Simulation summary

[r2SCAN+D3] a-Ge₁₈Se₈₂ (remark: a learned potential made the glass): formation energy = -0.0718 eV/atom
[DFT-r2SCAN] a-La₀.₅₉Si₀.₃₆Al₀.₀₅O₁.₂₀₁N₀.₃₁₉ (remark: a learned potential made the glass): static dielectric constant = 18.5
[r2SCAN with HSE06's shift] amorphous 60.1SnO₂·36.3ZnO·3.6In₂O₃ (remark: a learned potential made the glass): refractive index at 633 nm = 2.075
[r2SCAN with HSE06's shift] amorphous 31.6B₂O₃·48.7SiO₂·19.7GeO₂ (remark: a learned potential made the glass): calculated Tauc gap = 6.78 eV, refractive index at 633 nm = 1.479
[DFT-r2SCAN] amorphous 81.7ZrO₂·18.3Sc₂O₃ (remark: a learned potential made the glass): static dielectric constant = 21.4
[r2SCAN with HSE06's shift] amorphous 42.1ZrO₂·40.9HfO₂·17Al₂O₃ (remark: a learned potential made the glass): calculated Tauc gap = 5.36 eV, refractive index at 633 nm = 2.041
[r2SCAN with HSE06's shift] amorphous La55Al45 oxide (remark: a learned potential made the glass): calculated Tauc gap = 5.50 eV, refractive index at 633 nm = 1.899
[DFT-r2SCAN] a-Sn₁₃Ge₄₈Te₂₃Se₁₆ (remark: a learned potential made the glass): static dielectric constant = 31.0
[r2SCAN+rVV10] a-Si₆₄C₃₆ (ρ = 2.368 g/cm³) (remark: a learned potential made the glass): pressure = -5.9 GPa
[DFT-r2SCAN] amorphous 82.2ZnO·11.1Ga₂O₃·6.7WO₃ (remark: a learned potential made the glass): static dielectric constant = 12.7
[DFT-r2SCAN] amorphous 75SiO₂·15.6La₂O₃·9.4Al₂O₃ (remark: a learned potential made the glass): formation energy = -3.151 eV/atom
[r2SCAN with HSE06's shift] amorphous 38.4Al₂O₃·20.5B₂O₃·19.6Na₂O·21.4SiO₂ (remark: a learned potential made the glass): calculated Tauc gap = 6.01 eV, refractive index at 633 nm = 1.539
[DFT-r2SCAN] amorphous 63.8SiO₂·22.7Al₂O₃·13.5MgO (remark: a learned potential made the glass): static dielectric constant = 6.01
[r2SCAN+rVV10] amorphous 62.1SiO₂·25.5Al₂O₃·12.4La₂O₃ (remark: a learned potential made the glass): density = 3.465 g/cm³, Young's modulus = 89.2 GPa, mean coordination of the cations = 4.68, mean bond length = 1.931 Å, formation energy = -3.22 eV/atom
[r2SCAN+rVV10] amorphous Si83Zr17 oxynitride with 81% N (remark: a learned potential made the glass): density = 3.444 g/cm³, Young's modulus = 202 GPa, mean coordination of the cations = 4.27, mean bond length = 1.821 Å, formation energy = -1.51 eV/atom
[DFT-r2SCAN] amorphous 81.7SiO₂·9.5P₂O₅·8.9B₂O₃ (remark: a learned potential made the glass): static dielectric constant = 3.91